Computed values

DFT-PBEsol gives neutral antisite iron on the cobalt sublattice (Fe(Co)) (site 2 of 3) in Al6Co5Fe in Cmmm (36-atom cell) a DOS within ~0.4 eV of E_F of 0.568 states/eV per atom.
DFT-PBEsol predicts that Ir2Ni5Pt7Ag2 in I-42m (remark: doubtful) has a DOS within ~0.4 eV of E_F of 1.417 states/eV per atom and a maximum site-projected spin moment of 0.385 μ_B.